DFT results

1. LaGa3 (space group C2/m): HSE06 density of states N(E) averaged over approximately E_F ± 0.4 eV 0.207 states/eV per atom
2. zirconium orthogermanate (space group I41/amd, No. 141): rigid-ion Morse (force field) C44 46.80 GPa, frequency of the highest optical mode at Γ in the computed cell 1042 1/cm, ν (Hill average) 0.358, polycrystalline longitudinal sound velocity 7.879 km/s, transverse sound velocity v_t of the polycrystalline aggregate 3.708 km/s, Debye temperature Θ_D from the average sound velocity 545.5 K
3. calcium vanadium oxide CaV2O4 (space group Cmcm, No. 63): r2SCAN cell length a 3.048 Å, b-axis lattice constant 9.727 Å, c-axis length 9.951 Å
4. HfPd2Au (space group P4/mmm), (110) surface, 12.1 Å film: r2SCAN workfunction 4.59 eV
5. Ba-Sr compound Ba5Sr4 (space group I4/mmm, No. 139), neutral Sr antisite on the Ba site (next to 4 Ba and 4 Sr), 27-atom host supercell, Ba-rich regime: r²SCAN+SOC (remark: doubtful: it includes the strain energy of another functional's geometry) defect formation energy -0.02 eV
6. Rb2In2As2O (space group C2/m, No. 12): mTASK (remark: doubtful) hole eff. mass (directional harmonic avg.) 0.724 m0
7. Zr-Ir-Ga compound Zr5IrGa2 (space group I4/mmm, No. 139): SevenNet-0 (machine-learned potential) (remark: doubtful: it relaxed to a cell whose proportions differ from the given one's by over 8%) enthalpy of formation -0.47 eV/atom
8. Ru-Sn compound RuSn2 (space group I4/mcm, No. 140), Ca substituting for Sn, 1 out of 16: LDA density of states N(E) averaged over approximately E_F ± 0.4 eV 0.666 states/eV per atom
9. AlB2-type tantalum diboride(11-20) surface, 9.3 Å slab: LDA density of states N(E) averaged over approximately E_F ± 0.2 eV 0.303 states/eV per atom
10. rhombohedral KNbO3 (space group R3m): MS2 computed maximum gap around the Fermi energy 2.541 eV, computed occupied-unoccupied gap 2.541 eV
11. TiCo2NiSi2 (space group Pmn21), (100) surface, 5.4 Å film: MACE-MPA-0 (machine-learned potential) surface formation energy 2.35 J/m^2
12. ilmenite-type ZnTiO3 (space group R-3), (10-11) surface, 4.2 Å film: HISS (remark: doubtful: it includes the strain energy of another functional's geometry) surface formation energy 0.81 J/m^2